Simulation summary

When As substituting for Sn in D019 Ti3Sn (P63/mmc) (1 in 6) is calculated with DFT (r2SCAN), the density of states N(E) averaged over approximately E_F ± 0.4 eV is 1.093 states/eV per atom.
We ran PBE0 on Ni substituting for V in zircon-type LuVO4 (I41/amd) (1 in 6) and found that its calculated gap between the highest occupied and lowest unoccupied levels is 0.000 eV, its total magnetic moment per cell is 3 Bohr magnetons and its highest spin magnetic moment among all atomic sites is 1.710 Bohr magnetons.
When Ag1 Au3 Zn4 (R3̄m) is calculated with hybrid DFT (HSE06), the density of states N(E) averaged over approximately E_F ± 0.4 eV is 0.212 states/eV per atom.
When Ru2RhCo4 (Cm) is calculated with SevenNet-0 (machine-learned potential), the volume is 12.3 Å3/atom.